When the reaction Si-O + HCl → Si-Cl + H-O of one molecule with one Si-O bond in borophosphosilicate glass (BPSG) with 3 B and 2 P atoms per 14 Si atoms (Si₂₈B₆P₄O₇₅ cell) (at one 1.6 Å bond selected for low product energy, attacked Si coordinated by 4 O, leaving O by 1 B and 1 Si, Si–O–B angle 140°) is calculated with PBE0-D3(BJ) on r²SCAN+rVV10 geometries (remark: barely checked against measurements; the glass is a bond-switching model; probably about 0.2 eV too low, to judge by coupled cluster on molecules), the saddle-point energy (isolated molecule + pristine glass taken as zero) is 1.56 eV and the energy barrier relative to the most stable pre-reaction complex at the bond is 1.94 eV.
We ran r²SCAN+rVV10 on the reaction As-As + HCl → As-Cl + H-As of one molecule with one As-As bond in amorphous As2Se3 (at one 2.55 Å bond picked for a low transition state, with the attacked As bonded to 2 Se and 1 As, and the leaving As to 1 Se and 2 As at angles of 85° and 101° to the bond) (remark: barely checked against measurements; a learned potential made the glass; probably about 0.2 eV too low, to judge by coupled cluster on molecules; the highest of 2 saddles; a higher saddle may lie on the way) and found that its saddle-point energy (isolated molecule + pristine glass taken as zero) is 0.54 eV and its energy barrier relative to the most stable pre-reaction complex at the bond is 0.99 eV.
When the reaction Si-O + CH3OH → Si-OCH3 + H-O of one molecule with one Si-O bond in non-crystalline SiOCN with 11 atom % H (represented by Si₄₀O₄₀N₁₈C₁₀H₁₄) (mean value for 3 representative bonds) is calculated with r²SCAN+rVV10 (remark: barely checked against measurements; the glass is a bond-switching model; probably about 0.2 eV too low, to judge by coupled cluster on molecules; at some sites the attacked bond doesn't fully break; at some sites a higher saddle may lie on the way), the saddle-point energy (isolated molecule + pristine glass taken as zero) is 2.18 eV and the energy barrier relative to the most stable pre-reaction complex at the bond is 2.79 eV.
When the reaction O-Co(C5H5)* + H2S → O-Co(SH)* + CpH (co-reactant's ligand exchange; following O-H* + CoCp2 → O-Co(C5H5)* + CpH; the grafted Co is bonded to one O and one OH of the surface) on hydroxylated α-cristobalite SiO₂(101) with 4.9 single silanols per nm² (slab model with a 1.63 nm² lateral cell) is calculated with ωB97M-V//r²SCAN+rVV10 (remark: r2SCAN+rVV10 missed its lab check on barriers; a higher saddle may lie on the way; a spin crossing wasn't calculated; its electronic state is in doubt; the reference surface isn't in its lowest form), the apparent barrier referenced to separated reactants is 0.39 eV.
We ran r²SCAN+rVV10 on the reaction Na-O + NH3 → Na-NH2 + H-O of one molecule with one Na-O bond in amorphous Na2Si2O5 (lowest found in a search over such bonds) (remark: barely checked against measurements; a learned potential made the glass; probably about 0.2 eV too low, to judge by coupled cluster on molecules; the search is unsure in glasses with a metal; includes a lasting rearrangement of the glass) and found that its saddle-point energy (isolated molecule + pristine glass taken as zero) is 0.32 eV.
We ran rev-vdW-DF2 on r²SCAN+rVV10 geometries on the reaction Si-O + HBr → Si-Br + H-O of one molecule with one Si-O bond in a-SiOC (9 at.% C, H-free, Si₄₂C₁₀O₆₄ supercell) (attack on Si bonded to 3 O and 1 C, cleaving one typical 1.67 Å bond to O that bridges 2 Si at 131°) (remark: barely checked against measurements; the glass is a bond-switching model; probably about 0.2 eV too low, to judge by coupled cluster on molecules) and found that its saddle-point energy (isolated molecule + pristine glass taken as zero) is 2.07 eV and its energy barrier relative to the most stable pre-reaction complex at the bond is 2.56 eV.
We ran r²SCAN+rVV10 on the reaction Ca-O + HF → Ca-F + H-O of one molecule with one Ca-O bond in CaMgSi₂O₆ with an amorphous structure (one 2.36 Å bond taken as typical, Ca (attacked, 6 O neighbours) and O (leaving, 1 Si, 1 Mg and 1 Ca neighbours at 104° and 129° to the bond)) (remark: barely checked against measurements; a learned potential made the glass; other bonds change too; probably about 0.2 eV too low, to judge by coupled cluster on molecules; the search is unsure in glasses with a metal; the attacked bond doesn't fully break) and found that its saddle-point energy (isolated molecule + pristine glass taken as zero) is 0.11 eV and its energy barrier relative to the most stable pre-reaction complex at the bond is 0.80 eV.
When the reaction Ge-S + HBr → Ge-Br + H-S of one molecule with one Ge-S bond in GeS₂ with an amorphous structure (single reaction site picked for a low TS: breaking bond 2.35 Å, first shell of attacked Ge 2 S, first shell of leaving S 2 Ge, angle at leaving atom 83°) is calculated with r²SCAN on r²SCAN+rVV10 geometries (remark: barely checked against measurements; a learned potential made the glass; probably about 0.2 eV too low, to judge by coupled cluster on molecules), the saddle-point energy (isolated molecule + pristine glass taken as zero) is 0.16 eV.
We ran PBE0-D3(BJ) on r²SCAN+rVV10 geometries on the reaction Si-CH3 + H2S → Si-SH + CH4 of one molecule with one Si-CH3 bond in methyl-terminated OSG (SiCOH) with Me/Si ≈ 0.33 (Si₃₀C₁₀O₅₅H₃₀ cell) (mean value for 3 representative bonds) (remark: barely checked against measurements; the glass is a bond-switching model; probably about 0.2 eV too low, to judge by coupled cluster on molecules; at some sites the saddle has a second imaginary mode) and found that its saddle-point energy (isolated molecule + pristine glass taken as zero) is 2.38 eV and its energy barrier relative to the most stable pre-reaction complex at the bond is 2.81 eV.
When the reaction Si-O + H2 → Si-H + H-O of one molecule with one Si-O bond in Si₄₀O₇₀ model of amorphous SiOₓ with x = 1.75 (one representative site, d(Si–O) = 1.61 Å, ∠Si–O–Si = 123°, attacked Si bound to 4 O, leaving O to 2 Si) is calculated with PBE0-D3(BJ) on r²SCAN+rVV10 geometries (remark: barely checked against measurements; the glass is a bond-switching model; probably about 0.2 eV too low, to judge by coupled cluster on molecules; the highest of 2 saddles), the saddle-point energy (isolated molecule + pristine glass taken as zero) is 2.72 eV and the energy barrier relative to the most stable pre-reaction complex at the bond is 2.83 eV.
We ran rev-vdW-DF2 on r²SCAN+rVV10 geometries on the reaction Ge-Se + H2 → Ge-H + H-Se of one molecule with one Ge-Se bond in GeSe with an amorphous structure (for a single 2.53 Å bond selected for its low transition-state energy, attacked Ge coordinated by 2 Se and 1 Ge, leaving Se by 2 Ge, Ge–Se–Ge angle 99°) (remark: barely checked against measurements; a learned potential made the glass; probably about 0.2 eV too low, to judge by coupled cluster on molecules; the highest of 2 saddles; a higher saddle may lie on the way) and found that its saddle-point energy (isolated molecule + pristine glass taken as zero) is 0.91 eV and its energy barrier relative to the most stable pre-reaction complex at the bond is 0.87 eV.
When the etch step Cl(g) → Cl (on its neighbour Si), with none of the surface's bonds parted (the first reaction of Cl• near the Si-Si back bond of (*O)(*Si)(*SiCl)SiCl; O inserted in one of its back bonds) on Si(100)-(2×1), with one Cl on each dimer atom (1.18 nm² cell) is calculated with rev-vdW-DF2//r²SCAN+rVV10 (remark: r2SCAN+rVV10 missed its lab check on barriers; another bond may react more easily; its electronic state is in doubt; semilocal DFT tends to lower or remove radicals' barriers; the etchant has already bound at the start; the path was followed in a higher electronic state; the saddle may be that of another motion; without the halogen atom's spin-orbit coupling), the energy of the TS referenced to the separated reactants is -1.57 eV.
When the reaction Si-O + H2 → Si-H + H-O of one molecule with one Si-O bond in MgSiO₃ with an amorphous structure (mean value for 3 representative bonds) is calculated with rev-vdW-DF2 on r²SCAN+rVV10 geometries (remark: barely checked against measurements; a learned potential made the glass; probably about 0.2 eV too low, to judge by coupled cluster on molecules; the search is unsure in glasses with a metal; at some sites a higher saddle may lie on the way), the saddle-point energy (isolated molecule + pristine glass taken as zero) is 2.52 eV.
When the reaction Al-O + NH3 → Al-NH2 + H-O of one molecule with one Al-O bond in amorphous Al2SiO5 (at one 1.72 Å bond picked for a low transition state and for a low product, with the attacked Al bonded to 4 O, and the leaving O to 2 Al at an angle of 169° to the bond) is calculated with PBE0-D3(BJ) on r²SCAN+rVV10 geometries (remark: barely checked against measurements; a learned potential made the glass; other bonds change too; probably about 0.2 eV too low, to judge by coupled cluster on molecules; the search is unsure in glasses with a metal; the attacked bond doesn't fully break), the saddle-point energy (isolated molecule + pristine glass taken as zero) is -0.44 eV.
When the reaction Ti-O + NH3 → Ti-NH2 + H-O of one molecule with one Ti-O bond in SrTiO₃ with an amorphous structure (lowest value found among bonds of this type) is calculated with r²SCAN on r²SCAN+rVV10 geometries (remark: barely checked against measurements; a learned potential made the glass; probably about 0.2 eV too low, to judge by coupled cluster on molecules; the search is unsure in glasses with a metal; the attacked bond doesn't fully break), the saddle-point energy (isolated molecule + pristine glass taken as zero) is 0.42 eV.
We ran r²SCAN on r²SCAN+rVV10 geometries on the reaction Si-H + HBr → Si-Br + H2 of one molecule with one Si-H bond in hydrogenated amorphous silicon carbonitride (SiCN:H) with 21% H (modelled as Si46N32C26H28) (at one 1.5 Å bond picked as typical, with the attacked Si bonded to H at 1.50, C at 1.78, C at 1.82 and C at 1.97 Å, and the leaving H to 1 Si) (remark: barely checked against measurements; the glass is a bond-switching model; other bonds change too; this glass's gap and easiest reactions may be those of defects; probably about 0.2 eV too low, to judge by coupled cluster on molecules) and found that its saddle-point energy (isolated molecule + pristine glass taken as zero) is 1.05 eV and its energy barrier relative to the most stable pre-reaction complex at the bond is 1.21 eV.
We ran PBE0-D3(BJ) on r²SCAN+rVV10 geometries on the reaction Se-Se + H2S → Se-SH + H-Se of one molecule with one Se-Se bond in GeSe₂ with an amorphous structure (at one 2.36 Å bond picked as typical, with the attacked Se bonded to 1 Ge and 1 Se, and the leaving Se to 1 Se and 1 Ge at an angle of 101° to the bond) (remark: barely checked against measurements; a learned potential made the glass; other bonds change too; probably about 0.2 eV too low, to judge by coupled cluster on molecules; the highest of 2 saddles; a higher saddle may lie on the way) and found that its saddle-point energy (isolated molecule + pristine glass taken as zero) is 1.55 eV and its energy barrier relative to the most stable pre-reaction complex at the bond is 1.93 eV.
We ran r²SCAN+rVV10 on the reaction PH2C(CH3)3(g) → PHC(CH3)3* + H* (dissociative adsorption) at the two atoms of one dimer (bare As and bare As) on clean GaAs(001)-β2(2×4) (the dimer is a top one, 2.55 nm² cell) (remark: this method missed its lab check on barriers) and found that its apparent barrier referenced to separated reactants is 0.41 eV and its E_b,rev from an intermediate state is 0.86 eV.
When the reaction Si-H + NH3 → Si-NH2 + H2 of one molecule with one Si-H bond in amorphous Si:H at 10 at.% H concentration (cell composition H₁₂Si₁₀₈) (at one representative 1.5 Å bond, attacked Si with bond lengths Si–H 1.50 Å and Si–Si 2.35, 2.36 and 2.36 Å, leaving H bonded to 1 Si) is calculated with r²SCAN on r²SCAN+rVV10 geometries (remark: barely checked against measurements; a learned potential made the glass; some cells of the glass have a lower form; probably about 0.2 eV too low, to judge by coupled cluster on molecules; the highest of 2 saddles), the saddle-point energy (isolated molecule + pristine glass taken as zero) is 1.81 eV.
We ran rev-vdW-DF2 on r²SCAN+rVV10 geometries on the reaction Si-CH3 + CH3OH → Si-OCH3 + CH4 of one molecule with one Si-CH3 bond in porous carbon-doped oxide (SiCOH) with a methyl-to-silicon ratio of 2:3 (Si₂₇C₁₈O₄₅H₅₄ supercell) (at one 1.84 Å Si–C linkage selected for a low-energy saddle point, target Si bonded to 3 O and 1 C, leaving C to 3 H and 1 Si, with Si–C–X angles of 110°, 111° and 111°) (remark: barely checked against measurements; the glass is a bond-switching model; probably about 0.2 eV too low, to judge by coupled cluster on molecules) and found that its saddle-point energy (isolated molecule + pristine glass taken as zero) is 1.47 eV and its energy barrier relative to the most stable pre-reaction complex at the bond is 1.98 eV.
We ran r²SCAN+rVV10 on the reaction Sn-O + H2 → Sn-H + H-O of one molecule with one Sn-O bond in SnO₂ with an amorphous structure (lowest value found among bonds of this type) (remark: barely checked against measurements; a learned potential made the glass; probably about 0.2 eV too low, to judge by coupled cluster on molecules; the search is unsure in glasses with a metal; reducing the cations instead may be far more favourable; the attacked bond doesn't fully break; the H passes by way of another atom) and found that its saddle-point energy (isolated molecule + pristine glass taken as zero) is 0.49 eV.
We ran r²SCAN+rVV10 on the reaction C=C + HBr → C(Br)-CH of one molecule with one C=C bond in a-C:H with a hydrogen content of 36 at.% (simulation cell C₉₆H₅₄) (at one 1.37 Å bond picked for a low product, with the attacked C bonded to 1 H and 2 C, and the double bond's other C to 3 C at angles of 108° and 127° to the bond) (remark: barely checked against measurements; the glass is a bond-switching model; probably about 0.2 eV too low, to judge by coupled cluster on molecules; the highest of 2 saddles) and found that its saddle-point energy (isolated molecule + pristine glass taken as zero) is 1.22 eV.
When the reaction Si-C + HBr → Si-Br + H-C of one molecule with one Si-C bond in a-SiC:H with 42 at.% H (modeled as Si₄₀C₄₄H₆₀) (mean value for 3 representative bonds) is calculated with r²SCAN+rVV10 (remark: barely checked against measurements; the glass is a bond-switching model; probably about 0.2 eV too low, to judge by coupled cluster on molecules; many such bonds gave no path; at some sites a higher saddle may lie on the way), the saddle-point energy (isolated molecule + pristine glass taken as zero) is 2.53 eV and the energy barrier relative to the most stable pre-reaction complex at the bond is 1.04 eV.
When the reaction Ge-O + CH3OH → Ge-OCH3 + H-O of one molecule with one Ge-O bond in GeO₂ with an amorphous structure (at one Ge–O–Ge linkage of 111°, 1.77 Å breaking bond selected for a low-energy final state, target Ge bonded to 4 O, leaving O to 2 Ge) is calculated with rev-vdW-DF2 on r²SCAN+rVV10 geometries (remark: barely checked against measurements; a learned potential made the glass; other bonds change too; probably about 0.2 eV too low, to judge by coupled cluster on molecules; the attacked bond doesn't fully break), the saddle-point energy (isolated molecule + pristine glass taken as zero) is -0.02 eV and the energy barrier relative to the most stable pre-reaction complex at the bond is 0.87 eV.
When the etch step (*Ge)(*Si)GeCl2 + Cl(g) → (*Si)GeCl3 + *Ge• (Cl• breaking the Ge-Ge back bond; once the site has reacted with 1 Cl2) on Si₀.₅Ge₀.₅(100)-(2×1) slab with every dimer atom bonded to a single Cl (at a site where one Ge atom starts bonded to Cl at 2.18, Cl at 2.27, Si at 2.44, Ge at 2.53 Å, 1.22 nm² cell) is calculated with RPBE//r²SCAN+rVV10 (remark: r2SCAN+rVV10 missed its lab check on barriers; includes the strain of a crowded layer; one random arrangement of the alloy; semilocal DFT tends to lower or remove radicals' barriers; the saddle may be that of another motion; without the halogen atom's spin-orbit coupling), the energy of the TS referenced to the separated reactants is 0.12 eV.
When the reaction Si-O + HBr → Si-Br + H-O of one molecule with one Si-O bond in HfSiO₄ with an amorphous structure (lowest value found among bonds of this type) is calculated with r²SCAN+rVV10 (remark: barely checked against measurements; a learned potential made the glass; probably about 0.2 eV too low, to judge by coupled cluster on molecules; the search is unsure in glasses with a metal; the molecule may have easier ways to react; the attacked bond doesn't fully break; a higher saddle may lie on the way), the saddle-point energy (isolated molecule + pristine glass taken as zero) is 0.28 eV.
We ran r²SCAN+rVV10 on the reaction Si-C + HBr → Si-Br + H-C of one molecule with one Si-C bond in OSG (SiCOH) with a Si-CH₂-Si to Si-O-Si ratio of 1:3 (Si₃₂C₁₆O₄₈H₃₂ cell) (single typical site: bond length 1.85 Å, Si under attack with 2 O and 2 C neighbors, departing C with 2 H and 2 Si neighbors and angles to the bond of 110°, 110° and 111°) (remark: barely checked against measurements; the glass is a bond-switching model; probably about 0.2 eV too low, to judge by coupled cluster on molecules) and found that its saddle-point energy (isolated molecule + pristine glass taken as zero) is 1.36 eV and its energy barrier relative to the most stable pre-reaction complex at the bond is 1.91 eV.
We ran r²SCAN on r²SCAN+rVV10 geometries on the reaction Si-O + H2 → Si-H + H-O of one molecule with one Si-O bond in Si₄₄O₆₆ model of amorphous SiOₓ with x = 1.5 (for a representative 1.63 Å Si–O bond, attacked Si coordinated by 3 O and 1 Si, leaving O by 2 Si, Si–O–Si angle 146°) (remark: barely checked against measurements; the glass is a bond-switching model; probably about 0.2 eV too low, to judge by coupled cluster on molecules) and found that its saddle-point energy (isolated molecule + pristine glass taken as zero) is 2.87 eV and its energy barrier relative to the most stable pre-reaction complex at the bond is 2.87 eV.
We ran r²SCAN on r²SCAN+rVV10 geometries on the reaction Si-CH3 + CH3OH → Si-OCH3 + CH4 of one molecule with one Si-CH3 bond in organosilica glass (SiCOH) with equimolar CH3 and Si (model composition Si₂₂C₂₂O₃₃H₆₆) (site selected for a low-lying product state, Si–C distance 1.85 Å, first shell of 3 O and 1 C for the attacked Si, 3 H and 1 Si for the leaving C, Si–C–neighbor angles 111°, 111°, 112°) (remark: barely checked against measurements; the glass is a bond-switching model; probably about 0.2 eV too low, to judge by coupled cluster on molecules) and found that its saddle-point energy (isolated molecule + pristine glass taken as zero) is 1.94 eV and its energy barrier relative to the most stable pre-reaction complex at the bond is 1.65 eV.
When the reaction Nb-O + H2S → Nb-SH + H-O of one molecule with one Nb-O bond in Nb₂O₅ with an amorphous structure (for cleavage of one 3.39 Å bond selected for a low transition-state energy, where the attacked Nb has 5 O neighbors and the departing O has 2 Nb neighbors, with angles of 113° and 134° to the bond at that O) is calculated with r²SCAN on r²SCAN+rVV10 geometries (remark: barely checked against measurements; a learned potential made the glass; other bonds change too; probably about 0.2 eV too low, to judge by coupled cluster on molecules; the search is unsure in glasses with a metal; the attacked bond doesn't fully break; a higher saddle may lie on the way; counted from a lower form of the glass), the saddle-point energy (isolated molecule + pristine glass taken as zero) is 0.36 eV.
When the reaction Ti-O + CH3OH → Ti-OCH3 + H-O of one molecule with one Ti-O bond in TiO₂ with an amorphous structure (one representative bond, d(Ti–O) = 1.96 Å, forming ∠Ti–O–Ti = 99° and 102°, attacked Ti bound to 6 O, leaving O to 3 Ti) is calculated with PBE0-D3(BJ) on r²SCAN+rVV10 geometries (remark: barely checked against measurements; a learned potential made the glass; other bonds change too; probably about 0.2 eV too low, to judge by coupled cluster on molecules; the search is unsure in glasses with a metal; the attacked bond doesn't fully break), the saddle-point energy (isolated molecule + pristine glass taken as zero) is 3.85 eV.
We ran r²SCAN on r²SCAN+rVV10 geometries on the reaction Si-O + H2 → Si-H + H-O of one molecule with one Si-O bond in Hf₂Si₂O₅N₂ with an amorphous structure (for cleavage of one 1.64 Å bond selected for a low saddle-point energy, between the attacked Si (bonded to 3 O, 1 N) and the leaving O (bonded to 1 Si, 2 Hf, at 90° and 138° to the bond)) (remark: barely checked against measurements; a learned potential made the glass; other bonds change too; probably about 0.2 eV too low, to judge by coupled cluster on molecules; the search is unsure in glasses with a metal; the attacked bond doesn't fully break) and found that its saddle-point energy (isolated molecule + pristine glass taken as zero) is 1.56 eV and its energy barrier relative to the most stable pre-reaction complex at the bond is 1.44 eV.